Simulation summary

amorphous InGaZnO4 quenched at 270 K/ps, O atom (neighbours Ga at 1.83 Å (which has 4 O), Ga at 1.87 Å (4 O), In at 2.16 Å (5 O); 2.41 Å from the defect) at an O vacancy (charge +2; the missing O was bonded to 3 In and 1 Ga; nearest metals In at 2.2 Å, In at 2.3 Å, Ga at 2.3 Å, In at 2.7 Å and In at 3.4 Å), convolved with a 1 eV broadening function, energies calibrated on the observed peak of ZnO by r2SCAN with half a core hole (remark: such values missed their lab check; a learned potential made the glass; the structure isn't a minimum in HSE06) → O K-edge onset energy (σ = 0.25 Mb) 532.64 eV, center of gravity of the O K-edge absorption from 528 to 548 eV 538.69 eV, X-ray absorption peak energy Ep (O K edge, 1st of 2 peaks) 536.7 eV, O K-edge XAS peak position (peak 2 of 2) 542.9 eV